First-principles data

Q: What does DFT (PBEsol) give for Ga4AlBN6 [R3] (at 4 GPa)?
A: The V/N is 10.0 Å^3/atom.

Q: What does DFT (PBEsol) give for PtCd5 [P-62m]?
A: The V/N is 18.7 Å^3/atom.

Q: What does MACE-MPA-0 (machine-learned potential) give for tetragonal VCu₂Zn [#123]?
A: The V/N is 12.7 Å^3/atom.

Task: estimate the PET-OMAD-S (machine-learned potential) result for tetragonal ordered Mg₀.₂Zn₀.₈S [#82].
Answer: V/N 19.9 Å^3/atom